First-principles data

r²SCAN run on VNi2B4 in Immm finished: ħω_p = 3.64 eV, RMS Fermi velocity = 2.79 ×10⁵ m/s, resistivity–mean free path product (ρλ) = 11.9 ×10⁻¹⁶ Ω m², min. plasma freq. = 2.50 eV, highest plasma frequency ωp in any direction = 4.56 eV, ρλ product along the best axis = 7.29 ×10⁻¹⁶ Ω m²
r²SCAN run on MgNi4Ga8 in I4/mmm finished: ħω_p = 4.67 eV, RMS Fermi velocity = 5.38 ×10⁵ m/s, resistivity–mean free path product (ρλ) = 13.5 ×10⁻¹⁶ Ω m², min. plasma freq. = 3.96 eV, highest plasma frequency ωp in any direction = 4.98 eV, ρλ product along the best axis = 12.1 ×10⁻¹⁶ Ω m²
r²SCAN run on Y4AlSi3 in Pmm2 finished: ħω_p = 3.40 eV, RMS Fermi velocity = 4.22 ×10⁵ m/s, resistivity–mean free path product (ρλ) = 18.7 ×10⁻¹⁶ Ω m², min. plasma freq. = 1.72 eV, highest plasma frequency ωp in any direction = 5.03 eV, ρλ product along the best axis = 8.54 ×10⁻¹⁶ Ω m²
r²SCAN run on Zn₂Ag₂La₃ in Immm, orthorhombic finished: ħω_p = 2.79 eV, RMS Fermi velocity = 3.17 ×10⁵ m/s, resistivity–mean free path product (ρλ) = 22.3 ×10⁻¹⁶ Ω m², min. plasma freq. = 2.34 eV, highest plasma frequency ωp in any direction = 3.33 eV, ρλ product along the best axis = 16.1 ×10⁻¹⁶ Ω m²
r²SCAN run on Pt₈YP₂ in C2/m, monoclinic finished: ħω_p = 3.65 eV, RMS Fermi velocity = 4.46 ×10⁵ m/s, resistivity–mean free path product (ρλ) = 18.5 ×10⁻¹⁶ Ω m², min. plasma freq. = 3.16 eV, highest plasma frequency ωp in any direction = 3.98 eV, ρλ product along the best axis = 16.4 ×10⁻¹⁶ Ω m²
r²SCAN run on Ca3AgZn8 in R3m finished: ħω_p = 4.64 eV, RMS Fermi velocity = 6.31 ×10⁵ m/s, resistivity–mean free path product (ρλ) = 15.3 ×10⁻¹⁶ Ω m², min. plasma freq. = 4.63 eV, highest plasma frequency ωp in any direction = 4.64 eV, ρλ product along the best axis = 15.2 ×10⁻¹⁶ Ω m²
r²SCAN run on Zn₂IrZr₃ in P3̄m1, trigonal finished: ħω_p = 3.11 eV, RMS Fermi velocity = 3.26 ×10⁵ m/s, resistivity–mean free path product (ρλ) = 17.3 ×10⁻¹⁶ Ω m², min. plasma freq. = 3.10 eV, highest plasma frequency ωp in any direction = 3.11 eV, ρλ product along the best axis = 16.7 ×10⁻¹⁶ Ω m²
r²SCAN run on GaW₅Ta₆ in Immm, orthorhombic finished: ħω_p = 4.37 eV, RMS Fermi velocity = 4.49 ×10⁵ m/s, resistivity–mean free path product (ρλ) = 12.3 ×10⁻¹⁶ Ω m², min. plasma freq. = 4.10 eV, highest plasma frequency ωp in any direction = 4.67 eV, ρλ product along the best axis = 10.5 ×10⁻¹⁶ Ω m²